r2SCAN with spin-orbit coupling run on half-Heusler LiMgBi finished: r2SCAN valence-band split-off energy = 2.081 eV, r2SCAN spin splitting at the valence band maximum = 0.000 meV, r2SCAN spin splitting at the conduction band minimum = 0.000 meV, r2SCAN Rashba coefficient αR at the CBM = 0.00 eV Å, valley splitting energy at the top of the valence band with the r2SCAN meta-GGA = 0.000 meV
r2SCAN with spin-orbit coupling run on BeSiP2 (space group I-42d) finished: r2SCAN valence-band split-off energy = 0.058 eV, r2SCAN spin splitting at the valence band maximum = 0.000 meV, r2SCAN spin splitting at the conduction band minimum = 0.000 meV, r2SCAN Rashba coefficient αR at the CBM = 0.01 eV Å, valley splitting energy at the top of the valence band with the r2SCAN meta-GGA = 0.000 meV
r2SCAN with spin-orbit coupling run on half-Heusler TaRhSn finished: r2SCAN valence-band split-off energy = 0.078 eV, r2SCAN spin splitting at the valence band maximum = 0.000 meV, r2SCAN-calculated Rashba SOC parameter α of the VB edge = 0.00 eV Å, r2SCAN spin splitting at the conduction band minimum = 0.000 meV, r2SCAN Rashba coefficient αR at the CBM = 0.04 eV Å
r2SCAN with spin-orbit coupling run on chalcopyrite ZnSiSb₂ finished: r2SCAN valence-band split-off energy = 0.618 eV, r2SCAN spin splitting at the valence band maximum = 5 meV, r2SCAN-calculated Rashba SOC parameter α of the VB edge = 0.33 eV Å, r²SCAN VB-edge uniaxial spin fraction = 50 %, overall single-axis fraction of the VBM spin texture (r2SCAN) = 50 %